Simulation summary

Formula & Symmetry & Case & Method & Remark & Result \\
\hline
scheelite-type LuVO4 & - & Ge incorporated on the vanadium sublattice, site fraction 1/4 & PBEsol & - & M_tot per cell 1 μB; maximum local spin moment 0.110 μB \\
sodalite-type Ca4Al6O13 & - & Cu incorporated on the Ca sublattice, site fraction 1/8 & PBEsol & - & M_tot per cell 1 μB; maximum local spin moment 0.631 μB \\
K2FeO6I & #225 & neutral Fe-site vacancy, calculated in a cell of 40 atoms & r2SCAN & not the ground state & M_tot per cell 18 μB; maximum local spin moment 4.017 μB \\
Mg3InAlO6 & #160 & neutral Mg-site vacancy (site 3 of 3), calculated in a cell of 33 atoms & PBEsol & - & M_tot per cell 1.995 μB; maximum local spin moment 0.432 μB \\
GeCu2O4 & #15 & Ag incorporated on the Cu sublattice, site fraction 1/8 & r2SCAN & doubtful & M_tot per cell 2 μB \\
tau-boride Co20Al3B6 & - & Se incorporated on the B sublattice, site fraction 1/6 & r2SCAN+rVV10 & doubtful & M_tot per cell 23.77 μB \\
Mg3Cd2Zn3O8 & #156 & neutral Zn-site vacancy (site 2 of 3), calculated in a cell of 48 atoms & DD-r2SCANH & doubtful & M_tot per cell 2 μB \\
Rb2LaBiSe4 & #10 & Ge incorporated on the Bi sublattice, site fraction 1/4 & LDA & doubtful: the moment doesn't fit the electron count, so bands are partly filled on this k-mesh & M_tot per cell 0.556 μB; maximum local spin moment 0.075 μB \\